Calculated properties

Crystal	System	Theory	Remark	Log10 of the equilibrium fractional coverage by the intact molecule, ignoring reactions (250 °C)
amorphous Si3N4 with 4.3 NH2 and 4.3 NH per nm²	tricarbonyl(trimethylenemethane)ruthenium adsorbed on a full inhibitor layer of acetylacetone (enol) (bound by Hacac + NH2* → C5H7O2* + NH3; 3.4 per nm²), less one molecule per cell,, 1.16 nm² cell, gas at 10 Pa	transition-state theory on rev-vdW-DF2//r2SCAN+rVV10	not checked against measurements; one patch of a glass that a learned potential made; the slab has a lower form; with estimated vibrations	-8.9